{"formula": "amorphous In-Ga oxide (In:Ga = 1:2)", "case": "In atom (bonded to 5 O at 2.07 to 2.15 Å), defect-free, quenched sample 5", "xc": "r2SCAN with semicore states", "remark": "such values missed their lab check, which had only other elements; a learned potential made the glass", "quadrupole coupling C_Q of ¹¹⁵In [MHz]": 302}
{"formula": "gaseous SeOCl2", "case": "name: dichlorooxoselenium", "xc": "G0W0@ωB97X-D3(BJ)//ωB97X-D3(BJ)", "remark": "not checked against measurements", "binding energy of occupied level 10 (counted from the highest, with levels of like energy grouped) [eV]": 21.6, "binding energy of occupied level 11 (counted from the highest, with levels of like energy grouped) [eV]": 25.9, "binding energy of occupied level 12 (counted from the highest, with levels of like energy grouped) [eV]": 26.9, "binding energy of occupied level 13 (counted from the highest, with levels of like energy grouped) [eV]": 31.8}
{"formula": "CN4Si2", "sg": "Aea2", "case": "Sb incorporated on the C sublattice (Sb_{C})", "xc": "DD-RSH-CAM", "distance from the Sb atom to its nearest neighbour, N (charge +1) [Å]": 1.94, "displacement of the Sb atom from the lattice site (charge +1) [Å]": 1.44, "distance from the Sb atom to its nearest neighbour, N (charge 0) [Å]": 1.93, "displacement of the Sb atom from the lattice site (charge 0) [Å]": 1.05, "distance from the Sb atom to its nearest neighbour, N (charge -1) [Å]": 1.88, "displacement of the Sb atom from the lattice site (charge -1) [Å]": 0.93}
{"formula": "Ge(111), with one H on each top Ge atom", "case": "etch step (*Ge)Si(OH)3 + HF(g) + H2O(g) → *GeH + H2O(g) + SiF(OH)3(g) (HF breaking the last Si-Ge back bond, with H2O as the proton's relay), 1.25 nm² cell", "xc": "rev-vdW-DF2//r2SCAN+rVV10", "remark": "r2SCAN+rVV10 missed its lab check on barriers", "activation barrier (from the adsorbed state) [eV]": 1.01, "transition-state energy (relative to the separated reactants) [eV]": -0.04, "reverse barrier (from the adsorbed products) [eV]": 1.55}